## Sr₃Fe₂GeO₉ (space group P3̄m1)
r²SCAN+U results
volume-normalised absorption cross-section of a small spherical particle in water over 400–700 nm: 16 μm²/μm³
volume-normalised absorption cross-section of a small spherical particle in water over 700–1350 nm: 11 μm²/μm³

## CaPa(PO₄)₂ (space group P1̄)
DFT-r2SCAN results
Pa 6d electron count per atom (filled states): 1.4
normalized first moment of the occupied Pa 6d projected density of states about the VBM: -6.90 eV
Pa 5f electron count per atom (filled states): 1.6
normalized first moment of the occupied Pa 5f projected density of states about the VBM: -1.94 eV
P 3p electron count per atom (filled states): 1.0
normalized first moment of the occupied P 3p projected density of states about the VBM: -8.00 eV

## Ca₂CuRuO₆ (space group C2)
r²SCAN+U results
average QTAIM charge of Ca: 1.62 e
average QTAIM charge of Cu: 1.40 e
average QTAIM charge of Ru: 2.14 e
average QTAIM charge of O: -1.13 e

## Sr₅Ti₅O₁₃ (space group P1̄)
r²SCAN+U results
K/μ: 1.86
speed of longitudinal sound waves: 6.91 km/s
transverse elastic wave velocity v_t: 3.87 km/s
average acoustic velocity: 4.30 km/s
Θ_D: 542 K
minimum lattice thermal conductivity κ_min: 1.5 W m-1 K-1